Calculated properties

When In2AlGaTe4 [P1, No. 1] is calculated with HSE, the computed energy band gap is 0.52 eV.
When Sc2HfInC [P4/mmm, No. 123] (uniaxial strain ∥ [110]: +1%) is calculated with HISS+SOC, the computed energy band gap is 0.00 eV.
When SrZnF4 [I41/a] is calculated with GGA-PBEsol (remark: without LO-TO splitting), the ω_max(Γ) is 469 1/cm.
We ran r2SCAN+SOC on Cu2InGaTe4 [I-4] (at 8 GPa) and found that its V/N is 25.6 A^3/atom.
When BaTiAs2O8 [P-3, No. 147] is calculated with GGA-PBEsol, the V/N is 14.3 A^3/atom.
We ran HSE on SrPdO3 [P63mc, No. 186] and found that its wavenumber of the lowest-lying optical phonon at the Brillouin zone centre (negative if imaginary) is -133.4 1/cm.
We ran WC on TaW4Mo [P-3m1, No. 164] and found that its E_f is -0.08 eV atom⁻¹.
When Si4GeSn3 [Cm, No. 8] is calculated with SevenNet-l3i5 (machine-learned potential) (remark: without LO-TO splitting), the ω_max(Γ) is 416 1/cm.
We ran rev-vdW-DF2 on VWMo2Si8 [P4/mmm, No. 123] and found that its E_f is -0.41 eV atom⁻¹.
When SrPd2Au4 [I4/mmm, No. 139] is calculated with r2SCAN+SOC, the E_f is -0.46 eV atom⁻¹.
We ran GGA-PBEsol on wurtz-stannite MgCu2SiS4 (remark: without LO-TO splitting) and found that its ω_max(Γ) is 511 1/cm.
When TiV4W [F-43m] (-1% biaxial strain in the (001) plane) is calculated with TM, the V/N is 14.2 A^3/atom.